Calculated properties

Formula	Space group	System	Method	Remark	Formation energy [eV]
stannite MgCu2SnSe4	-	neutral V_Se center, vs. pure elements, 32 atoms/cell	DFT-r2SCAN	-	1.80
HfZrSe2Te2	P-3m1	neutral Te_Se center (next to 3 Hf), vs. pure elements, 48 atoms/cell	HSE06+D3(BJ)	doubtful: it includes the strain energy of another functional's geometry	0.72
barium zinc rhenium oxide Ba2ZnReO6	Fm-3m	neutral V_O center, vs. pure elements, 40 atoms/cell	DFT-PBEsol	-	5.03
Y5SiSe5	P-1	neutral V_Y center (site 3 of 3), vs. pure elements, 33 atoms/cell	r²SCAN+rVV10	doubtful: it includes the strain energy of another functional's geometry	4.30
Ga4N2PSb	Pmm2	neutral Ga_Sb center, vs. pure elements, 32 atoms/cell	r²SCAN+SOC	doubtful: it includes the strain energy of another functional's geometry	-1.26
intermetallic RuCo4Ni2	I4mm	neutral V_Ru center, vs. pure elements, 35 atoms/cell	DFT-PBEsol	-	1.37
In4PSb3	R3m	neutral Sb_i center, vs. pure elements, 32 atoms/cell	DFT-PBEsol	doubtful: a label or description may not fit the structure that was computed	1.97
lanthanum yttrium tin oxide La2Y2Sn2O	I4/mmm	neutral Sn_Y center, vs. pure elements, 35 atoms/cell	DFT-PBEsol	-	1.98
magnesium cadmium zinc selenide MgCd6ZnSe8	I-4m2	neutral V_Se center (next to 3 Cd and 1 Mg), vs. pure elements, 32 atoms/cell	vdW-DF3-opt2	doubtful: it includes the strain energy of another functional's geometry	2.60
HfGe2SiO8	C2/m	neutral Hf-on-Ge antisite, 24-atom cell, from the pure elements	SevenNet-l3i5 (machine-learned potential)	-	-5.03
intermetallic Au6ZnGa	C2/m	neutral V_Au center (next to 8 Au, 2 Ga and 2 Zn), vs. pure elements, 32 atoms/cell	DFT-HSE06	doubtful: it includes the strain energy of another functional's geometry	0.29
Si3As4	P-43m	neutral V_As center, arsenic-rich, 28 atoms/cell	rSCAN	doubtful: it includes the strain energy of another functional's geometry	2.50
intermetallic Nb2Co3Ag	Ama2	neutral Ag_Co center (site 1 of 3), vs. pure elements, 36 atoms/cell	DFT-PBEsol	-	1.15
Yb4Rh7As6	Im-3m	neutral As vacancy, 34-atom cell, from the pure elements	PET-OMat-S (machine-learned potential)	-	1.71
Al6N2P3As	Cm	neutral P_N center (site 2 of 2), vs. pure elements, 36 atoms/cell	DFT-HSE06	doubtful: it includes the strain energy of another functional's geometry	1.01
Al6N4PSb	Cm	neutral V_Al center (site 2 of 6), vs. pure elements, 24 atoms/cell	r²SCAN+SOC	doubtful: it includes the strain energy of another functional's geometry	1.57